First-principles data

Calculations on trigonal PbSnGe₂ (P3m1, #156) with PBE yield a cell volume per atom of 32 Å³ per atom. With PBEsol, we obtain for rhombohedral SnSi₄Ge₅ (R3m, #160) ((0001) biaxial strain, ε = -2%) a cell volume per atom of 22 Å³ per atom.